DFT results

Q: What does rev-vdW-DF2 give for the surface reaction Ta(NH$_{2}$)Br$_{3}$(a) → Ta(NH$_{2}$)Br$_{2}$(a) + Br(a) on the N termination of ε-TaN(10$\bar{1}$1) (remark: this method puts whole depositions too far uphill)?
A: The reaction energy for separately adsorbed reactants and products is -0.61 eV.

Task: estimate the PBEsol ΔSCF on r2SCAN+rVV10 geometries result for a surface Co atom (bonded to 9 Co, and to Cl of the adsorbate; 0.1 Å above the adsorbate-free surface's top heavy atom; one of 3 alike) beside reacted SiMe3Cl (split into C2H6Si (on Co), CH3 (on Co) and Cl (on Co)) on bare Co(0001) (coverage 1.19 per nm²) (remark: its lab check passed, but had no case like this; its calibration, in a metal, may not carry over; other products may be lower; about the mean of a spin-split line).
Answer: binding energy E$_{b}$ of the cobalt 2p3/2 level with respect to the Fermi energy after calibration to one experimental line 778.16 eV

Q: What does transition-state theory on optB88-vdW//r2SCAN+rVV10 give for the reaction C2H2N3* + H* → triazole at a full inhibitor layer of 1,2,4-triazole (bound by triazole + OH* → C2H2N3* + H2O; 4.2 per nm²) on amorphous HfO2 with 6.7 OH per nm² (1.19 nm² cell) (remark: r2SCAN+rVV10 missed its lab check on layers' densities and losses; one patch of a glass that a learned potential made; other bonds change too)?
A: The Arrhenius activation energy of the forward reaction at 250 °C is 0.99 eV, the decadic logarithm of the rate constant for the forward step in s⁻¹ at 250 °C is 4.2, the log10(k_−1/s⁻¹) for the reverse step at 250 °C is 4.8, the E$_{a}$,des of the gaseous product at 250 °C (Arrhenius) is 1.50 eV and the base-10 logarithm of the product desorption rate constant in s⁻¹ at 250 °C is 2.8.

Task: estimate the DFT-r2SCAN result for an O atom (bonded to 1 In and 2 Zn; 3.83 Å from the defect) at interstitial H (charge +1; as a hydroxyl; nearest metals Ga at 2.5 Å, In at 2.7 Å, In at 2.7 Å, In at 2.8 Å and Zn at 3.1 Å) in low-density amorphous InGaZnO$_{4}$ (5.53 g/cm³) (remark: such values missed their lab check; a learned potential made the glass).
Answer: ¹⁷O quadrupole coupling C_Q (eQV_zz/h) 4.47 MHz and quadrupolar asymmetry parameter η$_{Q}$ 0.39

Q: What does CCSD(T)//PBE0-D3(BJ) give for the gas-phase reaction Ca(NEt2)2 → Ca(NHEt)(NEt2) + C2H4 (remark: not checked against measurements)?
A: The reaction enthalpy at 298 K is 84.5 kJ/mol.

Q: What does LAK on r2SCAN geometries give for an H atom (neighbours Ga at 1.57 Å (which has 4 O); nearest O at 2.47 and 2.63 Å) at an O vacancy holding one H (charge 0; as H on metal; the missing O was bonded to 2 Ga; nearest metals Ga at 1.8 Å, Ga at 2.5 Å, Zn at 2.7 Å, Ga at 2.8 Å and Zn at 3.0 Å) in amorphous oxide with a metal composition of In:Ga:Zn = 1:4:1 (remark: not checked against measurements; a learned potential made the glass; this form is never the stable one in HSE06)?
A: The isotropic ¹H HFCC is 7.2 MHz, the principal value of A(¹H) with the smallest magnitude is 5.5 MHz, the ¹H A-tensor principal value (middle by absolute value) is 5.7 MHz and the A$_{max}$(¹H) (hyperfine principal value of largest magnitude) is 10.2 MHz.

Q: What does r2SCAN+rVV10 give for the reaction Mo(cht)(CO)3 → Mo(cht)(CO)2* + CO (Mo(cht)(CO)3 = tricarbonyl(cycloheptatriene)molybdenum) at a full inhibitor layer of trimethoxy(propyl)silane (bound by Si(nPr)(OMe)3 + H* → SiC5H13O2* + CH4O; 2.8 per nm²), less one molecule per cell, on amorphous SiO$_{2}$ film surface with an areal OH density of 4.1/nm² (1.45 nm² supercell) (remark: not checked against measurements; one patch of a glass that a learned potential made; the slab has a lower form)?
A: The ΔE$_{r}$ for forming the adsorbed products from the non-interacting reactants is 0.47 eV and the net reaction energy with reactants and products at infinite separation is 0.76 eV.

Task: estimate the ωB97M-V//PBE0-D3(BJ) result for the gas-phase reaction Hf(MeCp)Et3 → Hf(MeCp)Et2 + Et (remark: not checked against measurements).
Answer: BDE_298 310.0 kJ/mol, ΔG$_{rxn}$ at 298 K and 1 bar 254 kJ/mol, ΔG$_{rxn}$ at 500 K and 1 bar 215 kJ/mol and ΔG$_{rxn}$ at 700 K and 1 bar 175 kJ/mol

Q: What does LAK + Landauer transport give for the intrinsic stacking fault on (1 1 1) with displacement vector 1/6[1 1 -2] in fcc Cu (remark: the same calculation in r2SCAN missed its lab check)?
A: The Sharvin-corrected specific resistance is 0.0543 fΩ m², the average electron reflection coefficient is 5.72 % and the Landauer conductance per unit area is 1.054 ×10¹⁵ S/m².

Task: estimate the rev-vdW-DF2 result for SiHI(ads) → SiI(ads) + H(ads) on Si-terminated Mo$_{3}$Si(110).
Answer: length of the breaking Si-H bond in the transition state 2.36 Å, imaginary frequency of the transition state (magnitude, rigid slab) 464 cm⁻¹, net Bader charge of the adsorbate at the transition state -0.37 e and ΔZPE‡ (forward) -0.05 eV

Q: What does r2SCAN on r2SCAN+rVV10 geometries give for a Cl atom (in Cl5W; bonded to W, and to Ir of the surface; one of 4 alike) of reacted WCl6 (split into Cl5W (on Ir) and Cl (on Ir)) on bare (111)-oriented iridium surface (adsorbed at an areal density of 0.98/nm²) (remark: other products may be lower)?
A: The ground-state q$_{Bader}$(Cl) is -0.42 e, the final-state Bader charge of Cl, including the core-hole charge is 0.01 e, the Bader electron gain ΔN of the adsorbate in response to core ionization (overestimates the transferred charge) is 0.76 and the full span of initial-state Cl 2p3/2 XPS shifts within the set of like atoms (highest − lowest) is 0.30 eV.

Q: What does DFT-PBEsol give for Se on C's site in 4H-SiC (P63mc) (4H polytype, hexagonal (h) C site, charge +2)?
A: The smallest eigenvalue of the on-site force-constant matrix of Se is 20.4 eV/Å², the intermediate principal on-site spring constant k$_{mid}$ of selenium is 20.6 eV/Å² and the Se self-force constant along the stiffest principal axis is 20.6 eV/Å².

Task: estimate the transition-state theory on r2SCAN+rVV10 result for the reaction RuCp2 → C10H9Ru* + H* (by C-H scission; RuCp2 = bis(cyclopentadienyl)ruthenium) at a full inhibitor layer of pyridine (bound by pyridine → pyridine*; 2.5 per nm²) on Ru (0001), bare (1.57 nm² periodic slab, gas held at 10 Pa) (remark: not checked against measurements; assumes that the H is carried off; the inhibitors move aside, over an unknown barrier; with estimated vibrations).
Answer: log10(r$_{net}$ / s⁻¹) per site at 150 °C, competing reactions neglected -4.1, log10(r$_{net}$ / s⁻¹) per site at 250 °C, competing reactions neglected -3.4 and log10(r$_{net}$ / s⁻¹) per site at 350 °C, competing reactions neglected -2.8

Q: What does r2SCAN ΔSCF on r2SCAN+rVV10 geometries give for an F atom (bonded to Si of the surface) of reacted BF3 (split into BF2 (on Si) and F (on Si)) on bare Si(100) p(2×2) surface with tilted dimers (adsorbed at an areal density of 0.85/nm²) (remark: not checked against measurements; other products may be lower)?
A: The F 1s binding energy shift relative to F bonded to B in gas-phase BF$_{3}$ is -4.19 eV, the initial-state contribution to the fluorine 1s chemical shift from fluorine bonded to boron in BF$_{3}$ vapour is -0.90 eV and the final-state component ΔE$_{final}$ of the F 1s shift from F bonded to B in BF$_{3}$ gas is -3.29 eV.

Q: What does PBE0-D3(BJ) give for gaseous ZrCl4(NH3)?
A: The dipole moment is 5.34 D, the highest occupied molecular orbital eigenvalue, ε$_{HOMO}$ is -8.91 eV, the calculated E$_{gap}$ (HOMO-LUMO) is 6.63 eV, the ZPE correction to the electronic energy is 114.9 kJ/mol, the standard entropy S° at 298 K is 423 J/(mol K) and the harmonic wavenumber of the strongest infrared band is 395 cm⁻¹.

Q: What does HSE06 on r2SCAN+rVV10 geometries give for monoclinic (P21/c) Hf0.5Zr0.5O2 with Co on 3.12% of the cation sites and compensating vacancies on 1.56% of the O sites (stress-free, one quasi-random Zr16Hf15CoO63 cell) (remark: not checked against measurements)?
A: The calculated bandgap energy (counting any defect levels) is 4.47 eV.